{"compound": "amorphous Ge17Te15Se68", "method": "r2SCAN+rVV10", "remark": "a learned potential made the glass; this method failed its lab check; its conductivities tend to be low", "Allen–Feldman κ at 600 K [W/m·K]": 0.127}